Calculated properties

cubic MnCo (#221)
functional: r2SCAN+rVV10
modulus of rigidity: 124 GPa
elastic modulus: 311 GPa

tetragonal AgMg₂AlSe₄ (#121)
functional: r²SCAN
modulus of rigidity: 18 GPa
elastic modulus: 48 GPa

Ti4C3N (Pm-3m)
functional: r²SCAN
modulus of rigidity: 210 GPa
elastic modulus: 503 GPa

orthorhombic Cu₂PSe₃ (#44)
functional: r2SCAN+rVV10
modulus of rigidity: 28 GPa
elastic modulus: 74 GPa

CuMnVO4 (Cmcm)
functional: r2SCAN+U
modulus of rigidity: 43 GPa
elastic modulus: 116 GPa

tetragonal C₈F₈ (#88)
functional: r2SCAN+rVV10
modulus of rigidity: 5 GPa
elastic modulus: 13 GPa

orthorhombic ZrSBr (#59)
functional: r2SCAN+rVV10
modulus of rigidity: 29 GPa
elastic modulus: 68 GPa

PrSi2 (I41/amd)
functional: r²SCAN
modulus of rigidity: 33 GPa
elastic modulus: 88 GPa

monoclinic YGeO (#11)
functional: r²SCAN
modulus of rigidity: 34 GPa
elastic modulus: 88 GPa

tetragonal Er₂Pd₂Pt₄B (#123)
functional: r²SCAN
modulus of rigidity: 30 GPa
elastic modulus: 86 GPa

Y8Rh5C12 (C2/m)
functional: r²SCAN
modulus of rigidity: 62 GPa
elastic modulus: 159 GPa

tetragonal Pd₃As (#82)
functional: r²SCAN
modulus of rigidity: 24 GPa
elastic modulus: 69 GPa

MoAl2 (Cmcm)
functional: r²SCAN
modulus of rigidity: 109 GPa
elastic modulus: 266 GPa

cubic Ta₅AuS (#216)
functional: r²SCAN
modulus of rigidity: 83 GPa
elastic modulus: 218 GPa

hexagonal SmRh₃Si₂ (#191)
functional: r²SCAN
modulus of rigidity: 108 GPa
elastic modulus: 272 GPa

orthorhombic CaLaNi (#63)
functional: r²SCAN
modulus of rigidity: 11 GPa
elastic modulus: 30 GPa

Ra3Sn2O7 (I4/mmm)
functional: r²SCAN
modulus of rigidity: 59 GPa
elastic modulus: 151 GPa

hexagonal LaZnGa (#186)
functional: r2SCAN+rVV10
modulus of rigidity: 45 GPa
elastic modulus: 111 GPa

Zr4Al2S (R-3m)
functional: r²SCAN
modulus of rigidity: 56 GPa
elastic modulus: 142 GPa

triclinic Bi₇IrAs₈S₂₄ (#1)
functional: r2SCAN+rVV10
modulus of rigidity: 15 GPa
elastic modulus: 41 GPa

monoclinic Al₅Sb₃Te₃ (#8)
functional: r2SCAN+rVV10
modulus of rigidity: 25 GPa
elastic modulus: 63 GPa

trigonal Na₂SO₃ (#147)
functional: r2SCAN+rVV10
modulus of rigidity: 25 GPa
elastic modulus: 64 GPa

orthorhombic Ba₃Ca₄Au₄ (#71)
functional: r2SCAN+rVV10
modulus of rigidity: 10 GPa
elastic modulus: 28 GPa

Ti5VIr6 (Immm)
functional: r²SCAN
modulus of rigidity: 109 GPa
elastic modulus: 284 GPa